We ran r²SCAN on Rh3LiGe6 (space group P-3m1, no. 164) and found that its volume is 15.9 Å³ per atom.
When the Ru3CoSb9Te3(02-21) surface (space group R3, no. 146) (NM calculation) is calculated with r²SCAN, the surface energy is 0.83 J/m².
When Zr2NaCs3Te3I6 (space group P6_3/mmc, no. 194) is calculated with r2SCAN+rVV10, the energy of formation is -1.36 eV per atom.
When RhOs3SrB4 (space group I-4, no. 82) is calculated with r²SCAN, the net moment is 0.00 μB per atom.
When WInCsO4BrCl (space group C2/m, no. 12) is calculated with HSE, the calculated band gap is 4.86 eV.
When HfTaNi (space group P4/mbm) is calculated with r²SCAN, the bulk modulus is 181 GPa.
When the Rb5Ge2H4(011) surface (space group P-1, no. 2) is calculated with r²SCAN, the work function is 2.02 eV.
When AlMnAsO6 (space group P312, no. 149) is calculated with r2SCAN+U, the bulk modulus is 227 GPa.
We ran r²SCAN on the MgYBa2Sb3(10-12) surface (space group P6_3/mmc, no. 194) and found that its surface energy is 0.69 J/m².
We ran r²SCAN on Sc5O7 (space group C2/m, no. 12) and found that its width of the clear window above the lowest plasmon is 0.00 eV, its width of the hyperbolic range of photon energy is 0.26 eV, its chroma C* is 10, its lightness L* is 30, its redness a* is 6 and its yellowness b* is -8.
We ran r²SCAN on the Cs2Se2S(110) surface (space group Pmc2_1, no. 26) and found that its ionization potential is 3.77 eV.
We ran r²SCAN on Cu2Y3O6 (space group I4/mmm, no. 139) and found that its net moment is 0.00 μB per atom.
We ran GGA-PBEsol on the hexagonal tungsten carbide(21-30) surface and found that its surface energy is 4.23 J/m². In the lab, WC (P-6m2) shows a mean surface energy of 2.8 J/m².
We ran r2SCAN+rVV10 on the aluminum arsenide(301) surface (space group P4_2/mnm, no. 136) and found that its surface energy is 0.81 J/m².
When MnMgSi (space group Pnma, no. 62) is calculated with r²SCAN, the bulk modulus is 69 GPa.
We ran r2SCAN+U on molybdenum trifluoride (space group R-3c, no. 167) (temperature: 300) (remark: without scattering by spins) and found that its lattice thermal conductivity in its best direction at 300 K by the Boltzmann equation in r2SCAN+U is 12.82 W/(m K), its mean lattice thermal conductivity with one isotope of each element at 300 K by the Boltzmann equation in r2SCAN+U is 9.23 W/(m K), its lattice thermal conductivity along a at 300 K by the Boltzmann equation in r2SCAN+U is 7.32 W/(m K), its lattice thermal conductivity along b at 300 K by the Boltzmann equation in r2SCAN+U is 7.32 W/(m K) and its lattice thermal conductivity along c at 300 K by the Boltzmann equation in r2SCAN+U is 12.82 W/(m K).
We ran r²SCAN on Ga2Ca2NaN2F (space group P4/nmm, no. 129) and found that its energy of formation is -1.35 eV per atom.
We ran HSE on VLiK2O4 (space group P2_1/c, no. 14) and found that its calculated least direct gap is 5.68 eV.
We ran r2SCAN+rVV10 on Mo2HgTe2Se2 (space group P-3m1, no. 164) and found that its volume is 24.1 Å³ per atom.
We ran HSE06, on the structure from r2SCAN+rVV10 on 3R-molybdenum diselenide and found that its electronic permittivity in HSE06 is 12.64. When MoSe2 (2H, P63/mmc) is measured, the electronic permittivity is 17.1 (in the basal plane, infrared reflectivity).
When OsV2N6H6 (space group P63/mcm) is calculated with r2SCAN+rVV10, the calculated least direct gap is 1.42 eV.
When HgCsSb (space group Pbca, no. 61) is calculated with r²SCAN, the volume is 40.1 Å³ per atom.
When RhSm3O7 (space group Cmcm, no. 63) is calculated with HSE (remark: 4f levels left out), the calculated least direct gap is 1.20 eV.
We ran SCAN on Nb2Tl2O7 (space group Ima2, no. 46) and found that its energy of formation is -2.14 eV per atom.